DFT results

At the SevenNet-l3i5 (machine-learned potential) level, a neutral Zn-on-S antisite in Zn4SSeTe2 in Cm (32-atom cell, from the pure elements) shows a ΔEf of 2.79 eV.